Calculated properties

Crystal, System, Functional, Remark, Result
β-Ga2O3:Se (C2/m) with [Se] = 1.6×10²¹ cm⁻³ (2.78% of the O sites), "periodic array of neutral dopants, site beside 3 Ga (1 of them tetrahedral), at the undoped r2SCAN lattice, no spin-orbit coupling", DFT (r2SCAN), not checked against measurements, computed mean energy of the lowest impurity band in the gap (above the valence band edge) 0.34 eV; computed bottom of the lowest impurity band in the gap (above the valence band edge) 0.10 eV; computed top of the lowest impurity band in the gap (above the valence band edge) 0.62 eV; filling of the lowest impurity band in the gap 100 %; share on Se of the lowest impurity band in the gap 25 %; share on Se's neighbors of the lowest impurity band in the gap 10 %
"4H-SiC:Sn (P63mc, [Sn] = 1.3×10²¹ cm⁻³, 2.78% of C sites)", "ordered neutral h-site dopants, 4 Si neighbors, undoped-host lattice (r2SCAN), site sym. 3m, w/o SOC", HSE06 on r²SCAN geometries, "not checked against measurements; another form is close in energy, and other methods may prefer it; the valence band edge is ill-defined", computed mean energy of the lowest impurity band in the gap (above the valence band edge) 0.21 eV; computed bottom of the lowest impurity band in the gap (above the valence band edge) 0.11 eV; computed top of the lowest impurity band in the gap (above the valence band edge) 0.47 eV; filling of the lowest impurity band in the gap 100 %; share on Sn of the lowest impurity band in the gap 37 %; share on Sn's neighbors of the lowest impurity band in the gap 23 %
"Se-doped ZnO (P63mc, 6.25% of O sites substituted, 2.6×10²¹ cm⁻³)", "without spin-orbit coupling, periodic arrangement of neutral dopant atoms, undoped bulk r2SCAN cell dimensions", DFT (r2SCAN), not checked against measurements; the valence band edge is ill-defined, computed mean energy of the lowest impurity band in the gap (above the valence band edge) 0.09 eV; computed bottom of the lowest impurity band in the gap (above the valence band edge) -0.10 eV; computed top of the lowest impurity band in the gap (above the valence band edge) 0.66 eV; filling of the lowest impurity band in the gap 100 %; share on Se of the lowest impurity band in the gap 26 %; share on Se's neighbors of the lowest impurity band in the gap 22 %
"4H-SiC:As (P63mc, [As] = 3.0×10²¹ cm⁻³, 6.25% of C sites)", "ordered neutral h-site dopants, 4 Si neighbors, undoped-host lattice (r2SCAN), site sym. 3m, w/o SOC", LAK on r²SCAN geometries, "not checked against measurements; another form is close in energy, and other methods may prefer it; its carriers are neither clearly free nor bound; the valence band edge is ill-defined", computed mean energy of the lowest impurity band in the gap (above the valence band edge) 0.12 eV; computed bottom of the lowest impurity band in the gap (above the valence band edge) -0.66 eV; computed top of the lowest impurity band in the gap (above the valence band edge) 0.76 eV; filling of the lowest impurity band in the gap 100 %; share on As of the lowest impurity band in the gap 29 %; share on As's neighbors of the lowest impurity band in the gap 21 %
"4H-SiC:Ge (P63mc, [Ge] = 3.0×10²¹ cm⁻³, 6.25% of C sites)", "ordered neutral h-site dopants, 4 Si neighbors, undoped-host lattice (r2SCAN), site sym. 3m, w/o SOC", LAK on r²SCAN geometries, "not checked against measurements; another form is close in energy, and other methods may prefer it; the valence band edge is ill-defined", computed mean energy of the lowest impurity band in the gap (above the valence band edge) 0.23 eV; computed bottom of the lowest impurity band in the gap (above the valence band edge) -0.16 eV; computed top of the lowest impurity band in the gap (above the valence band edge) 1.56 eV; filling of the lowest impurity band in the gap 100 %; share on Ge of the lowest impurity band in the gap 30 %; share on Ge's neighbors of the lowest impurity band in the gap 22 %
"4H-SiC:Te (P63mc, [Te] = 1.3×10²¹ cm⁻³, 2.78% of C sites)", "periodic array of neutral dopants, site beside 4 Si (hexagonal), at the undoped r2SCAN lattice, site symmetry m, no spin-orbit coupling", LAK on r²SCAN geometries, "not checked against measurements; another form is close in energy, and other methods may prefer it; the valence band edge is ill-defined", computed mean energy of the lowest impurity band in the gap (above the valence band edge) 0.17 eV; computed bottom of the lowest impurity band in the gap (above the valence band edge) -0.21 eV; computed top of the lowest impurity band in the gap (above the valence band edge) 0.56 eV; filling of the lowest impurity band in the gap 100 %; share on Te of the lowest impurity band in the gap 27 %; share on Te's neighbors of the lowest impurity band in the gap 8 %